Calculated properties

Compound & Space group & System & Theory & Cauchy stress at 1% tensile strain [GPa] & Cauchy stress at 2.5% tensile strain [GPa] & Cauchy stress at 5% tensile strain [GPa] & Cauchy stress at 7.5% tensile strain [GPa] & Cauchy stress at 10% tensile strain [GPa] & Cauchy stress at 11.2% tensile strain [GPa] \\
\hline
molybdenum (Mo) & Im$\bar{3}$m & ordered alloy with palladium at a site fraction x = 1/16 on the molybdenum sublattice, neutral Mo15Pd cell of symmetry Pm-3m, in tension along [100], other stresses relaxed & RPBE & 2.85 & 6.79 & 12.4 & 16.8 & 19.5 & 19.9 \\